DFT results

* InGaZnO4 (amorphous), Ga atom (bonded to 4 O; 3.81 Å from the defect) at an O vacancy holding two H (charge 0; as two H on metals; the missing O was bonded to 1 Ga and 2 Zn; nearest metals Zn at 1.5 Å, Zn at 2.7 Å, Zn at 2.8 Å, Zn at 3.5 Å and Ga at 3.5 Å): LAK on r²SCAN geometries (remark: such values missed their lab check; a learned potential made the glass; the structure isn't a minimum in HSE06; includes a lasting rearrangement of the glass) gallium-71 quadrupolar coupling C_Q 14.3 MHz